{"formula": "RuZrMo4N6", "sg": "P3m1", "case": "uniaxially strained by +2% along [1-100]", "xc": "DFT-PBE", "V/N [A^3/atom]": 10}
{"formula": "T2-MgAl2C2", "case": "biaxial ε_∥ = +2.4%, (0001) plane", "xc": "DFT-PBE", "m_e* [m_e]": 0.37}
{"formula": "CoPb3S4", "sg": "Cmmm", "xc": "DFT-PBE", "remark": "not the ground state", "magnetization M [μB per atom]": 0.4}
{"formula": "SnMoS4", "sg": "P-6m2", "xc": "optB88-vdW", "V/N [A^3/atom]": 21}